Computed values

amorphous InGaZnO4 (cooled at 3 K/ps), Zn atom (bonded to 4 O; 2.12 Å from the defect) at an O vacancy holding two H (charge +2; as one H on metal and a hydroxyl; the missing O was bonded to 2 In and 1 Zn; nearest metals In at 2.1 Å, Zn at 2.1 Å, In at 2.2 Å, Ga at 2.9 Å and Zn at 3.4 Å) by r2SCAN meta-GGA (remark: not checked against measurements; a learned potential made the glass; without the cell's charged background, about 0.2 eV higher per unit of positive charge; with the core hole its sign may differ) => Zn 1s XPS binding energy shift (initial-state approximation) referenced to the mean of all Zn sites in the defect-free film 0.57 eV, Zn 1s binding energy shift without final-state effects, relative to the same atom in the absence of the defect 0.67 eV
am-SiO₂ with a surface concentration of 4.1 Si-CH₃ moieties per nm², C atom (in a molecule with no bond to the surface; bonded to 3 F and C; one of 2 alike) of intact adsorbed hexafluoroacetylacetone (enol), adsorbate coverage of 0.69 per nm² by HSE06 ΔSCF on r²SCAN+rVV10 geometries (remark: its lab check passed, but had no case like this; one small patch, and a learned potential made the glass; at best metastable, as a reacted form is lower) => binding energy E_b of the carbon 1s level with respect to the vacuum level of the surface without adsorbates (calibrated to one measured line) 297.88 eV